Computed values

GaAl2B2N5 in R3m by DFT (r2SCAN) -> volume 8.8 Å³ per atom